[r2SCAN] CdSb2O6 in P-31m: max. principal κL (300 K, BTE, r2SCAN) = 11.67 W/(m K)
[r2SCAN+rVV10] MgHg2Te3 in Imm2, temperature: 300: max. principal κL (300 K, BTE, r2SCAN) = 0.74 W/(m K), mean κ_lat at 300 K with no phonon–isotope scattering (r2SCAN phonon BTE) = 0.63 W/(m K), four-phonon contribution to the total scattering rate of heat-carrying phonons at 300 K (BTE, r2SCAN) = 35.0 %, mean free path above which phonons carry half of the heat at 300 K (Boltzmann transport, r²SCAN) = 24.4 nm, aa component of the lattice thermal conductivity tensor at 300 K (BTE with r2SCAN force constants) = 0.74 W/(m K), κph(300 K) parallel to b from the Peierls–Boltzmann equation at the r²SCAN level = 0.49 W/(m K)